According to r²SCAN, the Ni₄As₃P₂(0001) surface (space group P-6m2) (remark: on (0001), nearest to P) has a barrier to splitting adsorbed H2S in r2SCAN of 0.05 eV and a transition-state energy for splitting H2S in r2SCAN of -0.08 eV.
At the r²SCAN level, the Pd₆Si₂As(11-21) surface (space group P-62m) (remark: on the PdAs side of (11−21), next to Pd) shows a barrier to splitting adsorbed H2S in r2SCAN of 0.28 eV and an energy of H2S's fragments side by side in r2SCAN of -1.16 eV.
According to r²SCAN, the Pd₃Te₂(110) surface (space group Cmcm) (remark: on (110), next to Pd) has a barrier to splitting adsorbed H2S in r2SCAN of 0.64 eV, a barrier to splitting gaseous H2S in r2SCAN of 0.21 eV, an energy of H2S's fragments side by side in r2SCAN of 0.03 eV and a transition-state energy for splitting H2S in r2SCAN of 0.21 eV.
According to r²SCAN, the NbPd₃Te(001) surface (space group Pmmm) (remark: on the second side of (001), next to Te) has a barrier to splitting adsorbed H2S in r2SCAN of 1.75 eV, a barrier to splitting gaseous H2S in r2SCAN of 1.64 eV, an energy of H2S's fragments side by side in r2SCAN of 1.53 eV and a transition-state energy for splitting H2S in r2SCAN of 1.64 eV.
At the r²SCAN level, the Co₂₈Ni(100) surface (space group I-43m) (remark: on (100), nearest to Co) shows a barrier to splitting adsorbed H2S in r2SCAN of 0.18 eV and a transition-state energy for splitting H2S in r2SCAN of -0.64 eV.
According to r²SCAN, the Co₂NiSn₃(001) surface (space group Cmmm) (remark: on the Co2NiSn side of (001), nearest to Co) has a barrier to splitting adsorbed H2S in r2SCAN of 0.11 eV and a transition-state energy for splitting H2S in r2SCAN of -0.34 eV.